Computed values

Within RPBE on rescaled rev-vdW-DF2 geometries, a single Zr-for-Si substitution 0.6 Å under the mixed Co–Si termination of CoSi(100) (remark: the same calculation in rev-vdW-DF2 missed its lab check on pure metals; the clean slab may be magnetic) is found to have a substitution energy E_sub (Zr on the Si site, elemental solid reference states) of 0.34 eV.
one Ni atom filling a single Si vacancy 5.1 Å beneath the Si/Ti-terminated (0001) facet of Ti₅Si₃ was studied in rev-vdW-DF2 (remark: this method missed its lab check on pure metals), where its substitutional defect formation energy E_f (μ_Ni from ferromagnetic bulk Ni, μ_Si from bulk Si) equals 1.59 eV.
Sc in place of one Si atom in the top plane of the Si-terminated NbSi2(10-12) surface was studied in RPBE on rescaled rev-vdW-DF2 geometries (remark: the same calculation in rev-vdW-DF2 missed its lab check on pure metals), where its substitution energy E_sub (Sc on the Si site, elemental solid reference states) equals 0.56 eV and its segregation energy relative to the equivalent site 4.1 Å below the surface (negative if this site is favored) equals -0.80 eV.
Zr-site B in amorphous Ru₅₀Zr₅₀ (mean value over the sites sampled) was studied in r2SCAN (remark: not checked against measurements; a learned potential made the glass; only 1 site gave a value), where its E_f of the substitutional defect relative to bulk B and bulk Zr equals 1.85 eV.
Zn substituted for one Si atom 0.3 Å below the Si-terminated C49-TiSi₂(021) surface (axes a < c < b) was studied in RPBE on rescaled rev-vdW-DF2 geometries (remark: the same calculation in rev-vdW-DF2 missed its lab check on pure metals; the real surface would probably be partly covered by its own adatoms), where its substitution energy E_sub (Zn on the Si site, elemental solid reference states) equals 0.35 eV and its segregation energy relative to the equivalent site 5.1 Å below the surface (negative if this site is favored) equals -0.19 eV.
Ti-site P in amorphous Ti₄₇N₃₃O₂₀ (mean value over the sites sampled) was studied in PBEsol on r2SCAN geometries (remark: not checked against measurements; a learned potential made the glass), where its E_f of the substitutional defect relative to bulk P and bulk Ti equals 3.61 eV.
Within PBEsol on r2SCAN geometries, Hf on Ir's site in amorphous Ir45Ta55 (mean over sites) (remark: not checked against measurements; a learned potential made the glass; only 2 sites gave a value) is found to have an E_f of the substitutional defect relative to bulk Hf and bulk Ir of 0.83 eV.
Ga substituted for one N atom in the top plane of the N-terminated ε-TaN(101̄1) surface (off-site relaxation of Ga) was studied in BEEF-vdW on rescaled rev-vdW-DF2 geometries (remark: the same calculation in rev-vdW-DF2 missed its lab check on pure metals; metastable, as the impurity lies lower away from the site), where its substitution energy of Ga for N, Ga from gaseous GaH₃ minus 3/2 H₂, N returned to gaseous NH₃ minus 3/2 H₂ equals 0.25 eV and its segregation energy relative to the equivalent site 4.8 Å below the surface (negative if this site is favored) equals -5.37 eV.
Within PBEsol on r2SCAN geometries, Ru-site Ge in amorphous Ru₅₀Zr₅₀ (mean value over the sites sampled) (remark: not checked against measurements; a learned potential made the glass) is found to have an E_f of the substitutional defect relative to bulk Ge and bulk Ru of -0.96 eV.
a single Ir-for-Co substitution 4.1 Å under the mixed Al–Co termination of CoAl(110) was studied in rev-vdW-DF2 (remark: this method missed its lab check on pure metals), where its substitution energy of Ir for Co relative to solid Ir and ferromagnetic bulk Co equals -0.57 eV.
Within BEEF-vdW on rescaled rev-vdW-DF2 geometries, the hexagonal MoSi₂(101̄1) surface (Si-terminated) containing one Sn-on-Mo point defect at a depth of 2.4 Å (remark: the same calculation in rev-vdW-DF2 missed its lab check on pure metals; metastable, as a structure with a displaced host atom lies over 1 eV lower) is found to have a substitution energy referenced to solid α-Sn and solid Mo of 4.71 eV and a segregation energy relative to the equivalent site 4.6 Å below the surface (negative if this site is favored) of -0.68 eV.
Within r2SCAN+rVV10 on rescaled rev-vdW-DF2 geometries, Cu(110) with one top-layer Cu atom replaced by Ir (remark: the same calculation in rev-vdW-DF2 missed its lab check on pure metals) is found to have a substitution energy E_sub (Ir on the Cu site, elemental solid reference states) of 1.15 eV and a segregation energy relative to the equivalent site 3.7 Å below the surface (negative if this site is favored) of 0.97 eV.
substitutional Pd at the Si site 1.4 Å below the Si-terminated (011) surface of MnP-type RhSi (lattice constants ordered b < a < c, palladium displaced from the site upon relaxation) was studied in RPBE on rescaled rev-vdW-DF2 geometries (remark: the same calculation in rev-vdW-DF2 missed its lab check on pure metals), where its substitution energy E_sub (Pd on the Si site, elemental solid reference states) equals 2.19 eV and its segregation energy relative to the equivalent site 4.2 Å below the surface (negative if this site is favored) equals -0.75 eV.
Within RPBE on r2SCAN geometries, Ti-site Na in amorphous Ti₃₅Al₁₅N₅₀ (mean value over the sites sampled) (remark: not checked against measurements; a learned potential made the glass) is found to have an E_f of the substitutional defect relative to bulk Na and bulk Ti of 1.88 eV.
substitutional Sn at the Zr site 1.1 Å below the Si-terminated ZrSi₂(021) surface (axes c < a < b, Sn relaxes off the site) was studied in BEEF-vdW on rescaled rev-vdW-DF2 geometries (remark: the same calculation in rev-vdW-DF2 missed its lab check on pure metals), where its substitution energy referenced to solid α-Sn and solid Zr equals 2.82 eV.
In in place of one Si atom 5.0 Å below the Si/Ti-terminated TiSi(210) surface (axes b < c < a) was studied in BEEF-vdW on rescaled rev-vdW-DF2 geometries (remark: the same calculation in rev-vdW-DF2 missed its lab check on pure metals), where its ΔE_sub (In from InH₃(g) − 3/2 H₂(g), Si to Si(s)) equals 0.52 eV.
Ru(0001) with one Ru atom 4.2 Å below the surface replaced by Nb was studied in rev-vdW-DF2 (remark: this method missed its lab check on pure metals), where its substitution energy E_sub (Nb on the Ru site, elemental solid reference states) equals -0.49 eV.
Rh(100) with one Rh atom 3.7 Å below the surface replaced by Pd was studied in r2SCAN+rVV10 on rescaled rev-vdW-DF2 geometries (remark: the same calculation in rev-vdW-DF2 missed its lab check on pure metals), where its substitution energy E_sub (Pd on the Rh site, elemental solid reference states) equals 0.29 eV.
Within r2SCAN, Ti-site Si in amorphous Ru₅₀Ti₅₀ (mean value over the sites sampled) (remark: not checked against measurements; a learned potential made the glass; only 1 site gave a value) is found to have an E_f of the substitutional defect relative to bulk Si and bulk Ti of -0.44 eV.
substitutional Pd at the Pt site 1.0 Å below the Si-terminated PtSi(011) surface (b < a < c setting) was studied in r2SCAN+rVV10 on rescaled rev-vdW-DF2 geometries (remark: the same calculation in rev-vdW-DF2 missed its lab check on pure metals), where its substitution energy E_sub (Pd on the Pt site, elemental solid reference states) equals 0.34 eV and its segregation energy relative to the equivalent site 4.0 Å below the surface (negative if this site is favored) equals 0.09 eV.
fluorine incorporated substitutionally at one lattice site 3.4 Å into ferromagnetic nickel from its (100) surface was studied in RPBE on rescaled rev-vdW-DF2 geometries (remark: the same calculation in rev-vdW-DF2 missed its lab check on pure metals), where its energy to replace nickel with fluorine, using ferromagnetic solid nickel and gas-phase HF minus ½ H₂ as reservoirs equals 3.21 eV and its segregation energy relative to the equivalent site 5.2 Å below the surface (negative if this site is favored) equals 0.00 eV.
Within PBEsol on r2SCAN geometries, W-site Bi in amorphous W₂C (mean value over the sites sampled) (remark: not checked against measurements; a learned potential made the glass) is found to have an E_f of the substitutional defect relative to bulk Bi and bulk W of 3.34 eV.
Ta-site Sb in amorphous Cu₅₀Ta₅₀ (mean value over the sites sampled) was studied in RPBE on r2SCAN geometries (remark: not checked against measurements; a learned potential made the glass; only 2 sites gave a value), where its E_f of the substitutional defect relative to bulk Sb and bulk Ta equals 0.20 eV.
Zr-site Ti in amorphous Cu₅₀Zr₅₀ (mean value over the sites sampled) was studied in RPBE on r2SCAN geometries (remark: not checked against measurements; a learned potential made the glass; only 1 site gave a value), where its E_f of the substitutional defect relative to bulk Ti and bulk Zr equals 0.25 eV.
Within PBEsol on r2SCAN geometries, Cu-site Ga in amorphous Cu₅₀Zr₅₀ (mean value over the sites sampled) (remark: not checked against measurements; a learned potential made the glass) is found to have an E_f of the substitutional defect relative to bulk Ga and bulk Cu of -0.79 eV.
Within RPBE on rescaled rev-vdW-DF2 geometries, a single Br-for-Si substitution 3.8 Å under the mixed Co–Si termination of CoSi₂(110) (remark: the same calculation in rev-vdW-DF2 missed its lab check on pure metals) is found to have a Br-for-Si substitutional energy with μ(Br) = E(HBr, gas) − ½E(H₂, gas) and μ(Si) = E(solid Si) per atom of 3.75 eV.
amorphous Ta₃₉Al₁₄N₄₇ with one Ta atom replaced by V (mean value over the sites sampled) was studied in r2SCAN (remark: not checked against measurements; a learned potential made the glass), where its E_f of the substitutional defect relative to bulk V and bulk Ta equals 0.15 eV.
Zr-site Hf in amorphous Ni₅₀Zr₅₀ (mean value over the sites sampled) was studied in r2SCAN (remark: not checked against measurements; a learned potential made the glass; only 2 sites gave a value), where its E_f of the substitutional defect relative to bulk Hf and bulk Zr equals -0.06 eV.
Within PBEsol on r2SCAN geometries, Cu-site Bi in amorphous Cu₅₀Ta₅₀ (mean value over the sites sampled) (remark: not checked against measurements; a learned potential made the glass; only 2 sites gave a value) is found to have an E_f of the substitutional defect relative to bulk Bi and bulk Cu of 1.42 eV.
Within PBEsol on r2SCAN geometries, Ta-site Be in amorphous Ir₄₅Ta₅₅ (mean value over the sites sampled) (remark: not checked against measurements; a learned potential made the glass; only 2 sites gave a value) is found to have an E_f of the substitutional defect relative to bulk Be and bulk Ta of 0.09 eV.
Within BEEF-vdW on rescaled rev-vdW-DF2 geometries, one hydrogen atom incorporated in delta-phase Ni₂Si at the nickel lattice site 0.7 Å below the (100) surface terminated by nickel (lattice parameters b < a < c, off-centre H in the vacancy, with vacancy formation) (remark: the same calculation in rev-vdW-DF2 missed its lab check on pure metals; the clean slab may be magnetic) is found to have a H-for-Ni substitution energy vs. ½ H₂(g) and ferromagnetic bulk Ni of 0.80 eV.
the TiN(100) surface with one N atom 4.3 Å below it replaced by Zn was studied in rev-vdW-DF2 (remark: this method missed its lab check on pure metals), where its replacement energy of N by Zn, with solid Zn as the Zn source and gaseous NH₃ minus 3/2 H₂ as the N reservoir equals 6.39 eV.